DFT results

LiGe2N3 (space group Cmc21) by DD-RSH-CAM with spin-orbit coupling => computed DD-RSH-CAM direct–fundamental gap difference E$_{g}$,dir − E$_{g}$ 0.00 eV
ordered CdTe$_{0.25}$Se$_{0.75}$ (space group I-42m, no. 121) by DD-RSH-CAM with spin-orbit coupling => computed DD-RSH-CAM direct–fundamental gap difference E$_{g}$,dir − E$_{g}$ 0.00 eV
InSiAs (space group Imm2, no. 44) by DD-RSH-CAM with spin-orbit coupling => computed DD-RSH-CAM direct–fundamental gap difference E$_{g}$,dir − E$_{g}$ 0.14 eV
ordered Mg$_{0.75}$Zn$_{0.25}$Se (space group P-43m, no. 215) by DD-RSH-CAM with spin-orbit coupling => computed DD-RSH-CAM direct–fundamental gap difference E$_{g}$,dir − E$_{g}$ 0.00 eV
GaLa$_{3}$O$_{6}$ (space group Cmc2$_{1}$, no. 36) by DD-RSH-CAM with spin-orbit coupling => computed DD-RSH-CAM direct–fundamental gap difference E$_{g}$,dir − E$_{g}$ 0.15 eV
Bi3SbO7 (space group P-1) by DD-RSH-CAM with spin-orbit coupling => computed DD-RSH-CAM direct–fundamental gap difference E$_{g}$,dir − E$_{g}$ 0.07 eV
La$_{3}$SbS$_{6}$ (space group P2$_{1}$, no. 4) by DD-RSH-CAM with spin-orbit coupling => computed DD-RSH-CAM direct–fundamental gap difference E$_{g}$,dir − E$_{g}$ 0.06 eV
Sc2Se2S (space group C2/m) by DD-RSH-CAM with spin-orbit coupling => computed DD-RSH-CAM direct–fundamental gap difference E$_{g}$,dir − E$_{g}$ 0.92 eV
AlAgGeSe$_{4}$ (space group I-4, no. 82) by DD-RSH-CAM with spin-orbit coupling => computed DD-RSH-CAM direct–fundamental gap difference E$_{g}$,dir − E$_{g}$ 0.06 eV
C$_{3}$H$_{4}$O$_{2}$N$_{2}$ (space group C2/c, no. 15) by DD-RSH-CAM => computed DD-RSH-CAM direct–fundamental gap difference E$_{g}$,dir − E$_{g}$ 0.00 eV
MgBe2Se3 (space group Cc) by DD-RSH-CAM with spin-orbit coupling => computed DD-RSH-CAM direct–fundamental gap difference E$_{g}$,dir − E$_{g}$ 0.42 eV
SrCsI$_{3}$ (space group Cmcm, no. 63) by DD-RSH-CAM with spin-orbit coupling => computed DD-RSH-CAM direct–fundamental gap difference E$_{g}$,dir − E$_{g}$ 0.10 eV
Cd$_{2}$Ge$_{2}$AsP$_{3}$ (space group C2, no. 5) by DD-RSH-CAM with spin-orbit coupling => computed DD-RSH-CAM direct–fundamental gap difference E$_{g}$,dir − E$_{g}$ 0.00 eV
chalcopyrite SnMgP$_{2}$ by DD-RSH-CAM with spin-orbit coupling => computed DD-RSH-CAM direct–fundamental gap difference E$_{g}$,dir − E$_{g}$ 0.00 eV
YbCl$_{2}$ (space group Pbca, no. 61) by DD-RSH-CAM with spin-orbit coupling => computed DD-RSH-CAM direct–fundamental gap difference E$_{g}$,dir − E$_{g}$ 0.00 eV
GaNaP (space group C2/m, no. 12) by DD-RSH-CAM with spin-orbit coupling => computed DD-RSH-CAM direct–fundamental gap difference E$_{g}$,dir − E$_{g}$ 0.01 eV
Sr3Ga2O6 (space group I4/mmm) by DD-RSH-CAM with spin-orbit coupling => computed DD-RSH-CAM direct–fundamental gap difference E$_{g}$,dir − E$_{g}$ 0.61 eV
Ag$_{2}$SrSe$_{2}$ (space group P-3m1, no. 164) by DD-RSH-CAM with spin-orbit coupling => computed DD-RSH-CAM direct–fundamental gap difference E$_{g}$,dir − E$_{g}$ 0.00 eV
CaGe$_{3}$S$_{4}$ (space group Pm, no. 6) by DD-RSH-CAM with spin-orbit coupling => computed DD-RSH-CAM direct–fundamental gap difference E$_{g}$,dir − E$_{g}$ 0.03 eV
Sc$_{2}$Ba$_{2}$O$_{5}$ (space group Pbam, no. 55) by DD-RSH-CAM with spin-orbit coupling => computed DD-RSH-CAM direct–fundamental gap difference E$_{g}$,dir − E$_{g}$ 0.14 eV
Ca2La2MgTi3O12 (space group P1) by DD-RSH-CAM with spin-orbit coupling => computed DD-RSH-CAM direct–fundamental gap difference E$_{g}$,dir − E$_{g}$ 0.00 eV
CdK$_{4}$As$_{2}$ (space group R-3m, no. 166) by DD-RSH-CAM with spin-orbit coupling => computed DD-RSH-CAM direct–fundamental gap difference E$_{g}$,dir − E$_{g}$ 0.01 eV
ZnAlPSe (space group Pmn21) by DD-RSH-CAM with spin-orbit coupling => computed DD-RSH-CAM direct–fundamental gap difference E$_{g}$,dir − E$_{g}$ 0.00 eV
Sr$_{3}$OTe$_{2}$ (space group C2/c, no. 15) by DD-RSH-CAM with spin-orbit coupling => computed DD-RSH-CAM direct–fundamental gap difference E$_{g}$,dir − E$_{g}$ 0.00 eV
AlLaSrO$_{4}$ (space group P2$_{1}$2$_{1}$2$_{1}$, no. 19) by DD-RSH-CAM with spin-orbit coupling => computed DD-RSH-CAM direct–fundamental gap difference E$_{g}$,dir − E$_{g}$ 0.00 eV
CaTi2SnO6 (space group Pmc21) by DD-RSH-CAM with spin-orbit coupling => computed DD-RSH-CAM direct–fundamental gap difference E$_{g}$,dir − E$_{g}$ 0.17 eV
Sn$_{2}$Mg$_{2}$AsP$_{3}$ (space group C2, no. 5) by DD-RSH-CAM with spin-orbit coupling => computed DD-RSH-CAM direct–fundamental gap difference E$_{g}$,dir − E$_{g}$ 0.00 eV
ZnBaOS (space group Cmcm, no. 63) by DD-RSH-CAM with spin-orbit coupling => computed DD-RSH-CAM direct–fundamental gap difference E$_{g}$,dir − E$_{g}$ 0.36 eV
Ag2MgGeS4 (space group I-4) by DD-RSH-CAM with spin-orbit coupling => computed DD-RSH-CAM direct–fundamental gap difference E$_{g}$,dir − E$_{g}$ 0.00 eV
BiMg$_{2}$O$_{6}$As (space group Cmcm, no. 63) by DD-RSH-CAM with spin-orbit coupling => computed DD-RSH-CAM direct–fundamental gap difference E$_{g}$,dir − E$_{g}$ 0.00 eV
AlCdSbSe (space group Pca2$_{1}$, no. 29) by DD-RSH-CAM with spin-orbit coupling => computed DD-RSH-CAM direct–fundamental gap difference E$_{g}$,dir − E$_{g}$ 0.00 eV
alpha-Mg2V2O7 (space group P21/c) by DD-RSH-CAM => computed DD-RSH-CAM direct–fundamental gap difference E$_{g}$,dir − E$_{g}$ 0.02 eV